compound; symmetry; system; theory; remark; result
Be1 Ge1 Na2 Se4; I-4; substitutional Bi impurity at the Ge site, on 1 of 4 sublattice sites; PBEsol; -; "total magnetic moment per cell 0.926 μB; largest local spin magnetic moment μ_spin 0.098 μB"
Hf4 S2 Se5 Te1; Pm; neutral missing Te atom, simulation box of 48 atoms; r²SCAN+D3(BJ); doubtful; "total magnetic moment per cell 0.480 μB; largest local spin magnetic moment μ_spin 0.070 μB"
Hf1 O2; Pca21; substitutional Sc impurity at the Hf site, on 1 of 8 sublattice sites; LDA; -; "total magnetic moment per cell 0.967 μB; largest local spin magnetic moment μ_spin 0.349 μB"
La2FeAlO6; I4/m; Ru substituting for Fe, 1 in 4; AM05+U; not the ground state; "total magnetic moment per cell 16 μB; largest local spin magnetic moment μ_spin 4.237 μB"
Ge2 Mn1 Se4; R-3m; substitutional Al impurity at the Mn site, on 1 of 4 sublattice sites; HSE06; -; "total magnetic moment per cell 10.72 μB; largest local spin magnetic moment μ_spin 4.163 μB"
layered perovskite Sr2TiO4; -; substitutional Lu impurity at the Sr site, on 1 of 10 sublattice sites; PBEsol; doubtful; "total magnetic moment per cell 0.111 μB; largest local spin magnetic moment μ_spin 0.016 μB"
Al2 Ca2 O5; Ima2; substitutional Na impurity at the Ca site, on 1 of 8 sublattice sites; PBEsol+D3(BJ); doubtful: the moment doesn't fit the electron count, so bands are partly filled on this k-mesh; "total magnetic moment per cell 0.777 μB; largest local spin magnetic moment μ_spin 0.095 μB"
chalcopyrite AgAlSe2; I-42d; Co substituting for Al, 10% Co; r2SCAN; -; "total magnetic moment per cell 3.998 μB; largest local spin magnetic moment μ_spin 2.513 μB"
CdAs2; I4122; Hf substituting for Cd, 1 in 8; r2SCAN; doubtful; "total magnetic moment per cell 0.148 μB; largest local spin magnetic moment μ_spin 0.064 μB"
Cr1 Cs2 H6 Mg1; P-3m1; neutral missing Cs atom, simulation box of 30 atoms; PBEsol; -; "total magnetic moment per cell 7 μB; largest local spin magnetic moment μ_spin 2.236 μB"
Cd2 Hg1 S2 Se1; I-4m2; substitutional As impurity at the S site, on 1 of 10 sublattice sites; TASK; doubtful; "total magnetic moment per cell 0.323 μB; largest local spin magnetic moment μ_spin 0.063 μB"
As2 Na2 Th1; P-3m1; neutral missing As atom, simulation box of 45 atoms; TASK; -; "total magnetic moment per cell 0.990 μB; largest local spin magnetic moment μ_spin 0.067 μB"
K2NiF4-type Ca2SiO4; -; substitutional Sb impurity at the Ca site, on 1 of 10 sublattice sites; r²SCAN+rVV10; -; "total magnetic moment per cell 1 μB; largest local spin magnetic moment μ_spin 0.170 μB"
Al1 I4 In1; P21/m; neutral missing I atom (site 4 of 6), simulation box of 24 atoms; rVV10; -; "total magnetic moment per cell 1 μB; largest local spin magnetic moment μ_spin 0.285 μB"
TeO2; C2/c; Fe substituting for Te, 1 in 8; PBEsol; -; "total magnetic moment per cell 4 μB; largest local spin magnetic moment μ_spin 3.500 μB"
Cs5Nb2S4Br9; Immm; neutral Nb interstitial, 40-atom cell; r2SCAN; -; "total magnetic moment per cell 1 μB; largest local spin magnetic moment μ_spin 0.309 μB"
F5 Mn1 Rb2; P4/mmm; substitutional Co impurity at the Mn site, on 1 of 4 sublattice sites; BEEF-vdW; doubtful: the moment doesn't fit the electron count, so bands are partly filled on this k-mesh; "total magnetic moment per cell 0.761 μB; largest local spin magnetic moment μ_spin 3.597 μB"
Ag2 Fe1 Ir3 Rh10; Pmm2; distant pair; PBEsol; doubtful; total magnetic moment per cell 3.631 μB
anatase TiO2; -; neutral missing Ti atom, simulation box of 30 atoms; WC; -; "total magnetic moment per cell 4 μB; largest local spin magnetic moment μ_spin 0.806 μB"
O5 Sb2 V1; P-1; substitutional Ge impurity at the Sb site, on 1 of 8 sublattice sites; PBEsol; doubtful; "total magnetic moment per cell 0.139 μB; largest local spin magnetic moment μ_spin 0.698 μB"
La2 S3; C2/m; substitutional Bi impurity at the S site (site 2 of 2), 16.7% Bi-doped; PBEsol; -; "total magnetic moment per cell 1 μB; largest local spin magnetic moment μ_spin 0.422 μB"
Mo3 S2 Se6 W1; Pmm2; substitutional Fe impurity at the Mo site (site 2 of 3), on 1 of 6 sublattice sites; PBEsol; -; "total magnetic moment per cell 2 μB; largest local spin magnetic moment μ_spin 2.074 μB"
Na2 O3 Pd1; C2/m; neutral missing Pd atom, simulation box of 36 atoms; PBEsol; -; "total magnetic moment per cell 4 μB; largest local spin magnetic moment μ_spin 0.346 μB"
Br2 Cs1 F2 Rb1; I4mm; substitutional Ba impurity at the Rb site, on 1 of 5 sublattice sites; mBEEF; -; "total magnetic moment per cell 0.999 μB; largest local spin magnetic moment μ_spin 0.402 μB"